Simulation summary

HSE06 predicts that CsNaZnS2 (C2/c, #15) has a cell length a of 7.852 Å, a lattice constant b of 12.22 Å, a unit-cell edge length c of 6.447 Å, a density of 3.549 g/cm3, a ⟨d_NN⟩ of 2.678 Å and an angle between the a and c axes of the conventional cell of 120.3 deg.

PBEsol gives an Au atom occupying a Pd lattice site in CoPdZn6 (P4/mmm, #123) (1 of 4 replaced) a substitution energy E_sub of 0.89 eV.